Calculated properties

## trigonal VCl3 in P-31m, two-dimensional crystal, 2-layer stack
PBEsol+SOC results
net magnetic moment μ: 0.5 Bohr magnetons per atom

## tetragonal YFe2GeP in I4mm, (100) facet, d_slab = 5.8 Å
DFT-r2SCAN results
net magnetic moment μ: 1.0 Bohr magnetons per atom

## RuIrCo3, (010) film, about 7 Å thick (on the ordered crystal's own axes), with Mn for the outermost Co
DFT-HSE06 results
net magnetic moment μ: 2.1 Bohr magnetons per atom

## CrB4 in Pnnm, (001) surface, 4.2 Å film
DFT-r2SCAN results
net magnetic moment μ: 0.3 Bohr magnetons per atom

## MnAuO3 in P21/m, (100) surface, 13.3 Å film
HISS results
remark: not the ground state
net magnetic moment μ: 0.7 Bohr magnetons per atom

## monoclinic Ni3Cu in C2/m
DFT-r2SCAN results
net magnetic moment μ: 0.5 Bohr magnetons per atom

## cubic CrRu in Pm-3m
DFT-r2SCAN results
net magnetic moment μ: 1.1 Bohr magnetons per atom

## monoclinic SrV3O8 in C2/m, (110) facet, d_slab = 4.7 Å
DFT (LDA) results
net magnetic moment μ: 0.1 Bohr magnetons per atom

## PdRuF6 in R-3, (10-10) surface, 7.2 Å film
DFT-PBEsol results
remark: doubtful
net magnetic moment μ: 0.2 Bohr magnetons per atom

## Co2Cu5 in C2/m
DFT-PBEsol results
net magnetic moment μ: 0.4 Bohr magnetons per atom

## rhombohedral La2CoRhO6 in R-3, (11-20) facet, d_slab = 11.2 Å
HISS results
net magnetic moment μ: 0.4 Bohr magnetons per atom

## Fe4Pt in I4/m, (110) surface, 4.6 Å film
DFT-HSE06 results
net magnetic moment μ: 2.7 Bohr magnetons per atom

## tetragonal CoPd2 in I4/mmm, (001) facet, d_slab = 16.6 Å
DFT-PBEsol results
net magnetic moment μ: 0.9 Bohr magnetons per atom

## tetragonal MoGeO4 in I4_1md, (110) facet, d_slab = 6.8 Å
MS1 results
net magnetic moment μ: 0.0 Bohr magnetons per atom

## orthorhombic SrNiF4 in Cmc2_1
DFT-r2SCAN results
remark: not the ground state
net magnetic moment μ: 0.3 Bohr magnetons per atom

## monoclinic RhCo in P2/m, (001) facet, d_slab = 6.3 Å
DFT-PBEsol results
net magnetic moment μ: 1.1 Bohr magnetons per atom

## trigonal MnPd2O6 in P-31m
DFT-HSE06 results
net magnetic moment μ: 0.3 Bohr magnetons per atom

## trigonal Co2NiAl3 in P3m1
DFT-HSE06 results
net magnetic moment μ: 0.5 Bohr magnetons per atom

## orthorhombic CaCrO3 in Pnma, (001) facet, d_slab = 5.2 Å
r²SCAN+rVV10 results
remark: not the ground state
net magnetic moment μ: 0.4 Bohr magnetons per atom

## tetragonal Nb2Fe in I4/mmm, (100) facet, d_slab = 7.8 Å
DFT-HSE06 results
net magnetic moment μ: 0.6 Bohr magnetons per atom

## tetragonal CoNi2Cu in P4/mmm
DFT-PBEsol results
net magnetic moment μ: 0.7 Bohr magnetons per atom

## rhombohedral Ni4Zn in R-3m
DFT-PBEsol results
remark: doubtful
net magnetic moment μ: 0.4 Bohr magnetons per atom

## V2Sn3Se10 in C2/m
DFT-r2SCAN results
net magnetic moment μ: 0.1 Bohr magnetons per atom

## trigonal Fe7Co2 in P-3m1, (0001) facet, d_slab = 14.6 Å
r²SCAN+rVV10 results
net magnetic moment μ: 2.5 Bohr magnetons per atom